DFT results

Compound	System	Functional	Remark	Result
cubic rocksalt (B1) ZnO with sodium and aluminum substituting 25% and 25% of the cations, respectively	relaxed lattice parameters and positions (zero stress), one Zn24Na12Al12O48 SQS, no configurational averaging	DFT-r2SCAN	the same calculation in HSE06 missed its lab check	calculated band-gap energy (counting any defect levels) 2.6 eV
polar orthorhombic (Pca21) ZrO2 with Ce on 6.25% of the cation sites	in-plane cell vectors of the polar phase's (001) plane scaled by +3% biaxial strain, own orientation of lowest energy, one special quasi-random Zr30Ce2O64 cell	HSE06 on r2SCAN+rVV10 geometries	not checked against measurements	calculated band-gap energy (counting any defect levels) 3.9 eV
Eu-doped m-Hf0.5Zr0.5O2 (P21/c), 18.8 cat% Eu, with 4.69% compensating O vacancies	relaxed lattice parameters and positions (zero stress), one Hf13Zr13Eu6O61 SQS, no configurational averaging	HSE06 on r2SCAN+rVV10 geometries	not checked against measurements; 4f levels left out	calculated band-gap energy (counting any defect levels) 5.3 eV
polar orthorhombic Hf0.5Zr0.5O2 (space group Pca2_1) with 6.25% of the cations replaced by Mg and 12.5% by Nb	zero stress, one Hf13Zr13Nb4Mg2O64 SQS supercell, coherent switching path through the t-phase	HSE06 on r2SCAN+rVV10 geometries	the tetragonal structure is distorted	calculated band-gap energy (at the transition state) 4.5 eV
cubic rocksalt (B1) AlN with zinc and tin substituting 8.33% and 8.33% of the cations, respectively	relaxed lattice parameters and positions (zero stress), one Al40Zn4Sn4N48 SQS, no configurational averaging	HSE06 on r2SCAN+rVV10 geometries	this method missed its lab check	calculated band-gap energy (counting any defect levels) 4.4 eV
SrTiO3 (perovskite, 8 f.u. cell, 4 Ca in place of Sr)	pseudomorphic (111) film on SrRuO3, one SQS supercell, P1 symmetry	DFT-PBEsol	not checked against measurements	calculated band-gap energy 2.1 eV
tetragonal P42/nmc ZrO2 co-doped with Nb on 6.25% of cation sites and N on 3.12% of anion sites	relaxed lattice parameters and positions (zero stress), one Zr30Nb2O62N2 SQS, no configurational averaging	HSE06 on r2SCAN+rVV10 geometries	not checked against measurements	calculated band-gap energy (counting any defect levels) 4.7 eV
Ag-doped m-Hf0.5Zr0.5O2 (P21/c), 6.25 cat% Ag, with 4.69% compensating O vacancies	relaxed lattice parameters and positions (zero stress), one Hf15Zr15Ag2O61 SQS, no configurational averaging	HSE06 on r2SCAN+rVV10 geometries	not checked against measurements	calculated band-gap energy (counting any defect levels) 3.9 eV
noncentrosymmetric orthorhombic Pca2₁ polymorph of ZrO2	coherent (nucleation-free) switching through Pbcm, oxygen shifting across the cation planes, (011) film, -2% biaxial strain	HSE06 on r2SCAN+rVV10 geometries	-	calculated band-gap energy (at the transition state) 5.7 eV
Mg/Hf co-substituted wurtzite GaN with cation-site fractions of 16.7% Mg and 16.7% Hf	(0001) film, biaxial strain ε = 0%, one quasi-random cation arrangement in a Ga32Mg8Hf8N48 cell	HSE06 on r2SCAN+rVV10 geometries	this method missed its lab check	calculated band-gap energy (counting any defect levels) 2.9 eV
single HfSe2 sheet on a polar monolayer Al2Se3 substrate of the α-In2Se3 structure type	1×1 on 1×1 supercell, polar layer strained to match, polarization pointing away from HfSe2, which sits on the sixfold-coordinated side	rev-vdW-DF2	not checked against measurements	calculated band-gap energy 0.5 eV
polar Pca21 ZrO2 containing 12.5 Al atoms per 100 cation sites and 3.12 compensating vacancies per 100 O sites (dopants successively filling adjacent cation sheets normal to [001])	uniform P → −P switching, O through the cation planes via Pbcm, unstressed Zr28Al4O62 cell	HSE06 on r2SCAN+rVV10 geometries	the polar phase is strongly distorted	calculated band-gap energy (at the transition state) 5.1 eV
HfO2 + 6.25 at.% La (cation basis), orthorhombic Pbca, antipolar, with 1.56% of O sites empty to balance the dopant charge	in-plane cell vectors of the polar phase's (001) plane scaled by -2% biaxial strain, own orientation of lowest energy, one special quasi-random Hf30La2O63 cell	DFT (LDA)	not checked against measurements	calculated band-gap energy (counting any defect levels) 3.6 eV
monolayer WS2 on a polar monolayer of α-In2Se3	√7×√7 on 2×2 cells, rotated by 19°, the polar layer strained to fit, the polar layer's dipole towards WS2, which lies on its fourfold side	r2SCAN+rVV10	not checked against measurements	calculated band-gap energy 1.1 eV
sphalerite-structure ZnO:(Li,Al) with 16.7 at.% Li and 16.7 at.% Al relative to all cations	relaxed lattice parameters and positions (zero stress), one Zn32Li8Al8O48 SQS, no configurational averaging	r2SCAN+rVV10	the same calculation in HSE06 missed its lab check	calculated band-gap energy (counting any defect levels) 1.8 eV
a bilayer of WSiGeN4 (N-Si-N-W-N-Ge-N from the bottom) on MoSi2N4 in AbBcBbA BcCaCcB stacking	sites lettered from the bottom, anions in capitals, strained to a common lattice	HSE06 on r2SCAN+rVV10 geometries	not checked against measurements	calculated band-gap energy 2.0 eV